- Mg4 cluster adsorbed on the bare WC(0001) surface with W termination, unreacted with the surface: PBEsol (remark: the same calculation in r2SCAN+rVV10 missed its lab check) energy of the heaped or upright form less the flat-lying form 1.13 eV